Calculated properties

| Crystal | Symmetry | Case | Functional | Remark | Electron affinity [eV] | measured |
|---|---|---|---|---|---|---|
| wurtzite CdO | P63mc | (11-20) surface, 7.3 Å film | GGA-PBEsol | - | 5.28 | - |
| rock-salt BaSe | Fm-3m | (001) surface, 13.3 Å film | PBE0@PBE | - | 1.70 | BaSe (cubic, Fm-3m): electron affinity 0.95 eV (298 K) |
| Mo2S3Se | Pmn2_1, orthorhombic | freestanding sheet, 1-layer slab | PBE+D3(BJ) | doubtful | 4.22 | - |
| hafnium titanate (HfTiO4) | P2/c, monoclinic | (010) surface, thickness t = 11.2 Å | GGA-PBE | - | 4.44 | - |
| AlGaN2 | Pca2_1, orthorhombic | (100) surface, thickness t = 8.2 Å | GGA-PBEsol | - | 3.74 | - |
| zirconium(II) fluoride (ZrF2) | - | freestanding sheet | HSE06@PBE | - | 2.08 | - |
| AlInN4ScY | Cm, monoclinic | (010) surface, thickness t = 8.8 Å | DFT-LDA | - | 3.21 | - |
| AsGa2Sb | - | (11-20)-oriented film, roughly 8 Å in thickness, a {110} face of the cubic parent, outermost arsenic substituted with phosphorus | DFT-LDA | - | 4.24 | - |
| PbSnO2 | Pmma | sheet, 1 layer | revTPSS | - | 2.03 | - |
| Janus SSeSn | P3m1, trigonal | freestanding sheet, N = 4 layers | GGA-PBEsol | doubtful | 5.92 | - |
| SnSiO4 | Cmmm | (010) surface, 12.9 Å film | LAK | - | 5.20 | - |
| C2SiZr | P6_3mc, hexagonal | (10-10) surface, thickness t = 8.5 Å | HSE06@PBE | - | 2.67 | - |
| beta-trigermanium tetranitride | P6_3/m, hexagonal | (0001) surface, thickness t = 7.7 Å | PBEsol+D3 | - | 5.06 | - |
| anatase hafnium(IV) oxide | - | (001) surface, thickness t = 10.5 Å | GGA-PBEsol | - | 2.26 | HfO2 (phase not stated): electron affinity 2.5 eV |
| wurtzite cadmium(II) selenide | - | (10-10) surface, thickness t = 11.2 Å | HSE06@PBE | - | 4.30 | CdSe (hexagonal, P63mc): electron affinity 4.95 eV |
| In4AlAs5 | Cm | (010) surface, 6.5 Å film | r2SCAN meta-GGA | - | 4.50 | - |
| AlSc2N3 | Immm | (001) surface, 9.2 Å film | GGA-PBE | - | 2.38 | - |
| GeO4Si | I4_1md, tetragonal | (110) surface, thickness t = 4.3 Å | HSE06@PBE | - | 5.16 | - |
| AgInI4 | P2/m | sheet, 3 layers | PBE+D3 | - | 5.06 | - |
| β-Si3N4 | P63/m | (0001) surface, 7.3 Å film | PBEsol+D3 | - | 4.02 | Si3N4 (amorphous): electron affinity 2.1 eV |
| CsH2Rb | R-3m, rhombohedral | (11-20) surface, thickness t = 11.0 Å | WC | - | 0.98 | - |
| tin(II) oxide (SnO) | Pmn2_1, orthorhombic | freestanding sheet, N = 2 layers | r²SCAN+rVV10 | - | 3.10 | SnO (P4/nmm): electron affinity 3.8 eV (printed film about 4 nm thick, UPS) |
| In2Ga3P5 | R3m | (11-20) surface, 5.9 Å film | DFT-LDA | - | 5.02 | - |
| Al4As3Sb | Cm, monoclinic | (010) surface, thickness t = 10.3 Å | r2SCAN meta-GGA | - | 4.41 | - |